Computed values

F on O's site in amorphous In-Zn oxide (In:Zn = 1:3) by r2SCAN (remark: a learned potential made the glass; not checked against measurements; the sites that gave a value needn't be typical; some of the neutral vacancies are shallow in r2SCAN, and may ionise in a larger cell) -> standard deviation over sites of the Fermi level, counted upwards from the conduction band minimum, at which the ion takes two electrons and parts into a neutral O vacancy and a distant ion (charge +1) 0.17 eV